Within r2SCAN, iridium monosilicide (P2_1/c) is found to have a shortest bond length from Ir to its first coordination sphere of 2.395 angstrom and a longest Ir bond length in the first coordination shell of 2.689 angstrom.